CaNb2Ga4 in I4/mmm, (001) surface / r2SCAN meta-GGA / specific surface energy: 1.46 J m⁻²
rhombohedral LuHf$_{2}$Os$_{6}$ in R-3m, #166 / r2SCAN meta-GGA / bulk elastic modulus: 272 GPa
tetragonal Gd$_{2}$LuMg$_{2}$Si$_{3}$O$_{11}$N in I-4, #82 / r2SCAN meta-GGA / mass per unit volume: 6.09 g/cc / formation energy ΔE$_{cp}$ relative to the most competing phases: 26 meV per atom / cohesive energy E$_{c}$: 6.49 eV/atom
monoclinic Ti$_{8}$MoC$_{6}$Sb$_{2}$ in Cm, #8, interstitial helium / DFT (PBEsol) / binding energy (BE) of one additional He atom: -1.16 eV / volume change on inserting one He atom: 3.9 Å^3 / net cell magnetic moment change ΔM for one added He atom: 0.00 Bohr magnetons
Nb2MoO6(SO4)2 in P-1 / HSE06 hybrid DFT / calculated minimum direct band gap: 3.35 eV / calculated E$_{g}$^SOC: 3.33 eV
tetragonal Be$_{4}$ZrN$_{4}$ in P4/nbm, #125 / HSE06 hybrid DFT / calculated VBM–CBM gap: 2.59 eV
CuSiAsTe in Pmn21 / r2SCAN meta-GGA / calculated VBM–CBM gap: 0.00 eV
BaThAlP3 in Pnma / r2SCANh / formation energy per atom: -1.34 eV/atom
rhombohedral Ti$_{6}$Ru$_{7}$Al (07-72) surface in R-3, #148 / r2SCAN meta-GGA / vacuum work function: 3.86 eV
cubic TlPt$_{3}$O$_{4}$ in Fm-3m, #225 / r2SCAN meta-GGA / modulus of elasticity in shear: 48 GPa / tensile modulus: 131 GPa
tetragonal Cs$_{2}$ZnSnSe$_{4}$ in P4$_{2}$/mcm, #132 / HSE06 hybrid DFT / calculated minimum direct band gap: 1.87 eV
monoclinic Sr$_{3}$CaBi$_{12}$ in Pm, #6 / r2SCAN+rVV10 / formation energy per atom: -0.48 eV/atom